DFT results

We ran r²SCAN+rVV10 on ordered Hg0.5Cd0.5Te0.25Se0.75 (C2) and found that its enthalpy of formation is -0.43 eV per atom.

We ran r2SCAN meta-GGA on Al2TeO6 (P321) and found that its enthalpy of formation is -2.31 eV per atom.

We ran r2SCAN meta-GGA on PdPS (Pbcn) and found that its enthalpy of formation is -0.51 eV per atom.

When Ti3Au4N2 (P-3m1) is calculated with r2SCAN meta-GGA, the enthalpy of formation is -0.99 eV per atom.

We ran r2SCAN meta-GGA on ZnCrO4 (I-4) and found that its enthalpy of formation is -1.71 eV per atom.

We ran r2SCAN meta-GGA on LiCa4YMg2S8 (C2/m) and found that its enthalpy of formation is -2.15 eV per atom.

Experimentally, AuAl (β) has a formation enthalpy of -77.4 kJ/mol. When AuAl (P2_1/m) is calculated with DFT-LDA, the enthalpy of formation is -0.41 eV per atom.

When Nb3Si5As (C2) is calculated with r²SCAN+rVV10, the enthalpy of formation is -0.52 eV per atom.

When Sc3Zr7Mo2N12 (C2/m) is calculated with r2SCAN meta-GGA, the enthalpy of formation is -1.77 eV per atom.

When Sr3Bi2O (Cmcm) is calculated with r²SCAN+rVV10, the enthalpy of formation is -1.67 eV per atom.

We ran r2SCAN meta-GGA on ordered ZrFeGe0.5Si0.5 (Pmma) and found that its enthalpy of formation is -0.66 eV per atom.

When Ba3MoO6 (P4/m) (without spin polarization) is calculated with r²SCANh, the enthalpy of formation is -2.77 eV per atom.